{"formula": "cobalt monoaluminide", "sg": "Pm-3m", "case": "C bound to the Co vacancy, C adjacent to 1 Co and 4 Al", "xc": "r2SCAN+rVV10 on rescaled r2SCAN geometries", "remark": "not checked against measurements; run without spin, though r2SCAN would give the crystal moments", "binding energy Eb between the vacancy and the C interstitial (zero-point vibrations omitted, positive if binding is favourable) [eV]": 0.44, "Eb(C–vacancy) for interstitial C (positive = bound, incl. r²SCAN ZPE) [eV]": 0.48}
{"formula": "(2×1)-reconstructed Si(100) surface with one Si–NH2 and one Si–H per dimer, all Si–NH2 on the same side of the row", "case": "surface Si atom (bonded to 4 Si; 2.9 Å below the surface's top heavy atom; one of 8 alike)", "xc": "r2SCAN on r2SCAN+rVV10 geometries", "initial-state Bader charge of Si (no core hole) [e]": -0.04, "net Bader charge of the core-ionized silicon atom, core-hole charge included [e]": -1.51, "difference between the highest and lowest initial-state Si 2p3/2 shifts of like atoms [eV]": 0.18}
{"formula": "N(CH3)2(ads) → CH3NCH2(ads) + H(ads) on hexagonal MoSi2(10-11) (Si termination)", "xc": "RPBE//rev-vdW-DF2", "remark": "not checked against measurements", "ΔE_rxn (species adsorbed separately) [eV]": 0.12}
{"formula": "monoclinic P21/c ZrO2 co-doped with Ca (3.12%) and Mo (3.12%) on the cation sublattice", "case": "zero external stress, random alloy modelled by one Zr30CaMoO64 SQS", "xc": "r2SCAN+rVV10", "CN_eff(Ca)": 6.8, "mean interatomic distance from Ca to its bonded neighbors [Å]": 2.291, "CN_eff(Zr)": 6.7, "mean interatomic distance from Zr to its bonded neighbors [Å]": 2.140, "CN_eff(Mo)": 5.9, "mean interatomic distance from Mo to its bonded neighbors [Å]": 1.958}
{"formula": "cyclic adsorbate cyclo[CCHCHCHCHCH] on a Co(0001) slab", "xc": "r2SCAN+rVV10//rev-vdW-DF2", "remark": "the same calculation in rev-vdW-DF2 missed its lab check", "formation energy relative to CH4(g) and H2(g) [eV]": 6.74}
{"formula": "monoclinic zirconium(IV) oxide", "case": "N_O-F_O pair, ground-state configuration in each charge state", "xc": "HSEsol", "remark": "the pair may not be bound; the supercell may bias an open shell's anisotropy; not checked against measurements", "lowest of the three principal elastic dipole components, charge +3, Fermi level pinned to the VBM (positive = lattice dilation) [eV]": -3.3, "elastic dipole tensor, middle principal component, q = +3, EF at VBM, positive if the defect expands the lattice [eV]": 8.1, "largest elastic dipole eigenvalue at charge +3, Fermi energy at the valence-band maximum (positive if the lattice expands) [eV]": 10.2}
{"formula": "amorphous TiO2 with 4.1 OH/nm²", "case": "MoOCl4 adsorbed, surface cell area 1.46 nm²", "xc": "r2SCAN+rVV10", "remark": "one patch of a glass that a learned potential made", "change in the cell's dipole moment on adsorption (positive if its positive end points outward) [e Å]": -0.18, "adsorption-energy ZPE correction [eV]": 0.05, "entropy of adsorption in the harmonic approximation at 250 °C and 1 bar [J/(mol K)]": -190}
{"formula": "adsorbate-free Cu(111)", "case": "Si atom (in C6H16NSi; bonded to 2 H and N, and to 3 Cu of the surface) of reacted SiH3(NiPr2) (split into C6H16NSi (on Cu) and H (on Cu)), coverage = 1.14/nm2", "xc": "RPBE ΔSCF on r2SCAN+rVV10 geometries", "remark": "its lab check passed, but had no case like this; other products may be lower", "binding energy Eb of the silicon 2p3/2 level with respect to the Fermi energy after calibration to one experimental line [eV]": 100.06}
{"formula": "SrZnSi", "sg": "P63/mmc", "case": "r²SCAN geometry", "xc": "HSE06 + Boltzmann transport with a constant mean free path", "remark": "the same calculation in r2SCAN missed its lab check; the mean Hall coefficient's sign depends on the scattering that is assumed; may not be converged; so anisotropic that a polycrystal's value can lie far from the mean", "ordinary low-field Hall coefficient RH for B ∥ a at 295 K (negative for electrons) [×10⁻¹⁰ m³/C]": -28.4, "ordinary Hall coefficient R0 in the low-field limit (T = 295 K, H ∥ c, negative for electrons) [×10⁻¹⁰ m³/C]": -4.56, "ordinary ⟨RH⟩ (295 K, B → 0, orientation average) [×10⁻¹⁰ m³/C]": -20.5}
{"formula": "beta-trisilicon tetranitride", "sg": "P63/m", "case": "S_N defect, charge -2, spin 1/2, on the N site with 3 Si at a mean 1.74 Å, about C1 symmetry, nucleus: Si with 4 N at 1.70 to 1.75 Å, 5.49 Å from the atom with the most spin", "xc": "PBEsol on HSE06 geometries", "remark": "this charge is never the stable one", "spin-up minus spin-down electron count in the atom's Voronoi cell [electrons]": 0.006}
{"formula": "amorphous InGaZnO4", "case": "O atom (bonded to 1 In, 1 Ga and 2 Zn at 1.92 to 2.26 Å), defect-free, quenched sample 7", "xc": "r2SCAN with semicore states", "remark": "such values missed their lab check; a learned potential made the glass", "oxygen-17 quadrupolar coupling C_Q [MHz]": -1.32}
{"formula": "HfMoSi", "sg": "Pnma", "case": "structure optimized with r2SCAN, axes chosen so that c > a > b", "xc": "LAK", "average Fermi velocity [×10⁵ m/s]": 4.36}
{"formula": "gaseous Si(allyl)Cl3⁻", "case": "doublet, anion of: (allyl)trichlorosilane", "xc": "ωB97X-D3(BJ)", "center-to-ligand d_min(Si–C) [Å]": 1.905, "longest center-to-ligand Si–C distance [Å]": 3.777, "center-to-ligand d_min(Si–Cl) [Å]": 2.122, "longest center-to-ligand Si–Cl distance [Å]": 2.289, "smallest Cl–Si–Cl bond angle [°]": 98, "maximum bond angle θ(Cl-Si-Cl) [°]": 158}
{"formula": "the aqueous cleavage of the Si-Si bond of Si(SiH3)2(OH)-SiH3 (a cluster model of silicon) by HF2⁻", "case": "4 further explicit waters, etchant at 1 mol/L, associative path", "xc": "ωB97M-V/SMD//B3LYP-D4", "remark": "this method missed its lab check", "free energy of the pre-reaction complex with respect to the isolated reactants at 25 °C [kJ/mol]": 21.3, "Gibbs energy change at 25 °C on going from the separated reactants to transition state 1 (Si-F formation accompanied by 2 H transfers) [kJ/mol]": 54.7, "ΔG for forming the first intermediate, an adduct, from the separate reactants at 25 °C [kJ/mol]": 39.8, "G_rel of intermediate 2 after bond scission and attachment of a new group to the center (25 °C, reference: separated reactants) [kJ/mol]": 66.4, "TS3 Gibbs energy vs. free reactants (2 H transfers, 25 °C) [kJ/mol]": 72.6, "Gibbs energy ΔG of the post-reactive complex relative to the reactants at infinite separation (25 °C) [kJ/mol]": -92.4}
{"formula": "3C-SiC", "sg": "F-43m", "case": "C on Si's site, in its lowest form at each charge", "xc": "HSE06", "remark": "not checked against measurements", "relaxation volume ΔV_rel of the 0 charge state [Å3]": -10.0, "dE_f/dε for biaxial strain in the (001) plane, tension positive, q = 0 [meV/%]": 193, "dE_f/dε (uniaxial stress ∥ [110], tensile ε > 0, q = 0) [meV/%]": 102}
{"formula": "amorphous WO3 with 4.1 OH per nm² (a model of tungsten's native oxide)", "case": "reaction O-[C3H9Si]* + MoCl5 → O-MoCl4* + [C3H9Si]Cl at a full inhibitor layer of (dimethylamino)trimethylsilane (bound by SiMe3(NMe2) + H* → SiC3H9* + C2H7N; 2.7 per nm²), 1.46 nm² cell", "xc": "optB88-vdW//r2SCAN+rVV10", "remark": "not checked against measurements; a surface atom is drawn up, over an unknown barrier; one patch of a glass that a learned potential made", "ΔE, separated reactants → adsorbed products [eV]": 0.78, "ΔE, separated reactants → separated products [eV]": 1.03}
{"formula": "single Mn atom adsorbed on Ru(0001)", "xc": "PBEsol", "remark": "the same calculation in r2SCAN+rVV10 missed its lab check on barriers", "hopping diffusion barrier E_hop along the lowest-barrier direction [eV]": 0.206}
{"formula": "monoclinic (P21/c) Hf0.5Zr0.5O2 with Ba on 6.25% of the cation sites and compensating vacancies on 3.12% of the O sites", "case": "clamped to the polar phase's (001) plane at +2% biaxial strain, in its own lowest orientation, one quasi-random Hf15Zr15Ba2O62 cell", "xc": "PBEsol", "remark": "not checked against measurements", "short lattice constant of the pseudocubic cell [Å]": 5.134, "intermediate edge length of the pseudocubic cell [Å]": 5.149, "long-axis lattice parameter of the pseudocubic cell [Å]": 5.392}
{"formula": "SiI3OC(CH3)(CHC(CH3)(O))* → acac* + SiI3* on the Si-terminated PtSi(011) surface (b < a < c)", "case": "acac: acetylacetonate", "xc": "harmonic transition-state theory on rev-vdW-DF2", "remark": "this method missed its lab check on barriers; a lower, chelated state may have been missed; only an estimate, as no saddle converged", "log10(k1/s⁻¹), forward step, T = 200 °C": 2.4, "log10(k1/s⁻¹), forward step, T = 300 °C": 4.4, "log10(k1/s⁻¹), forward step, T = 400 °C": 5.9}
{"formula": "the gas-phase ion-pair formation e⁻ + PhEt → Ph⁻ + C2H5⁺ + e⁻", "case": "parent molecule: ethylbenzene", "xc": "PBE0-D3(BJ)//ωB97X-D3(BJ)", "remark": "not checked against measurements", "Eth (thermochemical, 0 K) [eV]": 11.45}
{"formula": "Si–Ge bond oxidation by peracetic acid in water (Si(OH)3–GeH3 cluster model of SiGe)", "case": "3 more waters included explicitly, 1 mol dm⁻³ etchant, oxidation proceeds stepwise", "xc": "PBE0-D3(BJ)/SMD//B3LYP-D4", "remark": "this method missed its lab check; ωB97M-V's barriers for Ge and SiGe are far above those from measured etch rates", "Gibbs energy of activation at 25 °C taken as the largest increase from the reactants or any preceding minimum [kJ/mol]": 82.2, "common logarithm of the transition-state theory (TST) rate per bond per second in 1 molar etchant at 25 °C": -1.6}
{"formula": "(2×1)-reconstructed Si(100) with each dimer atom capped by a single H compared with amorphous SiO2 bearing 4.1 OH/nm²", "case": "initial uptake of SiCl4 with no inhibitor, precursor partial pressure 10 Pa", "xc": "transition-state theory on rev-vdW-DF2//r2SCAN+rVV10 (no better than guessing on published processes)", "remark": "this method missed its lab check on sticking probabilities; first steps on ideal surfaces, not a film's selectivity; one patch of a glass that a learned potential made; the limits are for a further step that takes 1 s or no time; the reference surface relaxed to a lower form; the slab has a lower form; this approach missed its lab check on selectivity; uptake on H-terminated Si may be too high", "log10(uptake rate on H-terminated Si / uptake rate on SiO2) at 400 °C (lower bound)": -6.2, "log10(uptake rate on H-terminated Si / uptake rate on SiO2) at 500 °C (lower bound)": -5.3, "log10(uptake rate on H-terminated Si / uptake rate on SiO2) at 600 °C (lower bound)": -4.6, "upper limit at 400 °C of log10(uptake rate on H-terminated Si / uptake rate on SiO2)": -4.2, "upper limit at 500 °C of log10(uptake rate on H-terminated Si / uptake rate on SiO2)": -3.6, "upper limit at 600 °C of log10(uptake rate on H-terminated Si / uptake rate on SiO2)": -3.0}
{"formula": "O vacancy next to 2 N incorporated in place of 2 O near the interface of an amorphous SiO2 film on amorphous InGaZnO4 in model 2", "case": "a-SiO2 side of interface 1, d = 0.4 Å", "xc": "HSE06", "remark": "one site in one model; this method missed its lab check", "isotropic 115In hyperfine parameter at the most spin-polarized atom in charge state -1 [MHz]": 3764.3}
{"formula": "gaseous Y(MeCp)2", "case": "name: bis(methylcyclopentadienyl)yttrium", "xc": "ωB97M-V//ωB97X-D3(BJ)", "remark": "not checked against measurements", "IE_v [eV]": 4.58, "adiabatic IP [eV]": 4.56}
{"formula": "C2H6* dissociation to C2H5* + H* at the (211) surface of iridium", "xc": "optB88-vdW//rev-vdW-DF2", "remark": "the same calculation in rev-vdW-DF2 missed its lab check", "activation energy from the adsorbed reactant [eV]": 0.28, "Ea,app (from the gas-phase reactant) [eV]": -0.11}
{"formula": "bare Mo(110)", "case": "trichloro(propyl)silane adsorbed, 1.12 nm² cell", "xc": "rev-vdW-DF2//r2SCAN+rVV10", "remark": "this method missed its lab check on desorption", "ΔE_ads for the molecularly adsorbed state (negative = stable) [eV]": -0.88}
{"formula": "EI fragmentation MoO(NH2)2 + e⁻ → [NH2]⁺ + MoO(NH2) + 2e⁻ (gas phase)", "xc": "ωB97M-V//ωB97X-D3(BJ)", "remark": "not checked against measurements; a ground state's spin is unsure", "Eth (thermochemical, 0 K) [eV]": 14.81}
{"formula": "isolated V⁰–Ge⁰ atom pair", "case": "lowest electronic state found, relative to the separated-atom limit", "xc": "scalar-relativistic r2SCAN", "remark": "not checked against measurements", "interaction energy ΔE_int at 0.6 Å [eV]": 667.9, "interaction energy ΔE_int at 0.7 Å [eV]": 396.7, "interaction energy ΔE_int at 0.8 Å [eV]": 249.3}
{"formula": "wurtzite Al0.75Sc0.25N doped with Hf (18.8% of cation sites), charge-compensated by cation vacancies (6.25% of cation sites)", "case": "zero external stress, random alloy modelled by one Al24Sc12Hf9N48 SQS", "xc": "r2SCAN", "ε⊥^S (static, E ⊥ c)": 10.45, "static dielectric tensor component ε33 at fixed strain": 29.75}
{"formula": "dissociation of adsorbed CH2CH into adsorbed CH2 and CH on the Si-terminated TaSi2(10-12) surface", "xc": "RPBE//rev-vdW-DF2", "activation energy from the adsorbed reactant [eV]": 0.83}
{"formula": "gaseous AlMe(SH)", "case": "name: methyl(sulfanyl)aluminium", "xc": "r2SCAN-D4//ωB97X-D3(BJ)", "remark": "not checked against measurements", "IE_v [eV]": 7.60, "adiabatic IP [eV]": 6.81, "electron affinity at the fixed neutral geometry [eV]": 0.85, "adiabatic EA [eV]": 1.23, "vertical electron detachment energy of the anion [eV]": 1.52}
{"formula": "bare W(110)", "case": "reaction Hf(NMe2)4 → C8H23HfN4* + H* (by C-H scission; Hf(NMe2)4 = tetrakis(dimethylamido)hafnium) at a full inhibitor layer of pyridine (bound by pyridine → C5H4N* + ½ H2; 4.7 per nm²), 1.48 nm² cell", "xc": "optB88-vdW//r2SCAN+rVV10", "remark": "not checked against measurements; the inhibitors move aside, over an unknown barrier", "ΔETS (vs. separated reactants) [eV]": 1.54, "Ea from the adsorbed state [eV]": 2.39, "ΔETS = ETS(with inhibitor) − ETS(without inhibitor), best site on each surface [eV]": 4.47, "ΔE, separated reactants → adsorbed products [eV]": 0.67}